First-principles data

## orthorhombic Ti3VSi8 (space group Amm2)
BLYP results
formation enthalpy: -0.21 eV atom⁻¹

## tetragonal BaCaZr2O6 (space group P4/mmm)
DFT-PBE results
formation enthalpy: -3.22 eV atom⁻¹

## rock-salt vanadium nitride (space group Fm-3m)
MS2 results
remark: doubtful: it includes the strain energy of another functional's geometry
formation enthalpy: -0.99 eV atom⁻¹
experiment: formation enthalpy = -220 kJ/mol

## hexagonal ZnHgSe2 (space group P-6m2)
PET-OMat-S (machine-learned potential) results
remark: doubtful: it includes the strain energy of another functional's geometry
formation enthalpy: -0.23 eV atom⁻¹

## orthorhombic WMo3C4 (space group Pmm2)
DFT-PBE results
formation enthalpy: -0.19 eV atom⁻¹

## rhombohedral Cu3Al2S6 (space group R3)
DFT-r2SCAN results
formation enthalpy: -0.69 eV atom⁻¹

## orthorhombic SnSi15 (space group Amm2)
DFT-PBEsol results
formation enthalpy: 0.04 eV atom⁻¹

## hexagonal tungsten trioxide (space group P6/mmm)
DFT-PBEsol results
remark: doubtful: it includes the strain energy of another functional's geometry
formation enthalpy: -2.16 eV atom⁻¹
experiment: WO3 (monoclinic, P21/c): formation enthalpy = -842.7 kJ/mol, or -2.184 eV/atom (298 K)

## cubic NaOsCa2O6 (space group Fm-3m)
DFT-r2SCAN results
formation enthalpy: -1.99 eV atom⁻¹

## trigonal SnSiS4 (space group P-3m1)
MACE-MPA-0 (machine-learned potential) results
formation enthalpy: 0.04 eV atom⁻¹

## K2Hg3Ge2S8 (space group C2)
DFT-PBEsol results
formation enthalpy: -0.57 eV atom⁻¹

## orthorhombic Pb2BiTaO6 (space group Pmm2)
r2SCAN+rVV10 results
formation enthalpy: -1.90 eV atom⁻¹

## tetragonal Ta2Te5 (space group I4/mmm)
DFT (LDA) results
formation enthalpy: 0.30 eV atom⁻¹

## hexagonal SmNi3Si2 (space group P6/mmm)
DFT-PBE results
formation enthalpy: -0.67 eV atom⁻¹

## GaAlBi2 (space group P3m1)
PET-OMAD-S (machine-learned potential) results
formation enthalpy: 0.09 eV atom⁻¹

## monoclinic Pb3As2O8 (space group C2)
DFT-PBE results
remark: doubtful: it includes the strain energy of another functional's geometry
formation enthalpy: -1.25 eV atom⁻¹
experiment: Pb3As2O8 (phase not stated): formation enthalpy = -1780.2 kJ/mol (single crystal, 298.15 K)